{"formula": "beta-Ga2O3", "sg": "C2/m, #12", "case": "Li_Ga-H_i pair, charge +1, spin 1, on the Ga site with 4 O at a mean 1.84 Å, about Cs symmetry, nucleus: Ga with 4 O at 1.82 to 1.89 Å, 1.89 Å from the atom with the most spin, mean of 2 alike", "xc": "r²SCAN on HSE06 geometries", "remark": "the isotropic part lacks core polarization; in a test radical the isotropic part was over 25% off the all-electron value", "⁶⁹Ga isotropic hyperfine coupling [MHz]": -39.1, "⁶⁹Ga anisotropic hyperfine parameter b (A∥ = a + 2b) [MHz]": 0.68}
{"formula": "amorphous In-Ga-Zn oxide (In:Ga:Zn = 2:1:1)", "case": "O atom (neighbours Zn at 1.87 Å (which has 4 O), Ga at 1.93 Å (5 O), In at 2.11 Å (5 O); 2.56 Å from the defect) at interstitial H (charge -1; as H on metal; nearest metals In at 1.8 Å, In at 2.1 Å, In at 2.8 Å, Ga at 3.1 Å and In at 3.2 Å)", "xc": "HSE06 ΔSCF on r²SCAN geometries", "remark": "not checked against measurements; a learned potential made the glass; usually not the lowest form at this charge; without the cell's charged background, about 0.2 eV higher per unit of positive charge", "EB(O 1s) − ⟨EB(O 1s, defect-free film)⟩ [eV]": -0.47}